1. a (10-14) grain boundary in Ru, second form, with its tight atom taken out: r2SCAN (VASP, on a learned potential's structure, cutoff ev: 450, mesh ang: 32, semicore: True) GB segregation energy E_seg per defect -2.30 eV, grain boundary energy per unit area 2.213 J/m²
2. (10-13) grain boundary in ruthenium with sulfur replacing the host atom at the more open site: DFT-r2SCAN GB segregation energy E_seg per defect -0.84 eV, grain boundary energy per unit area 0.19 J/m², GB excess volume 0.832 angstrom